Calculated properties

We ran HSE on a pair made of an interstitial oxygen atom and a substitutional nitrogen atom (O_{i}–N_{Si}) in elemental silicon (Si) (ground-state configuration in each charge state) (remark: a charge isn't stable at this strain) and found that its change in formation energy at +2% biaxial strain in the (001) plane in the most favourable orientation (charge -1, Fermi level at the valence band top) is -63 meV.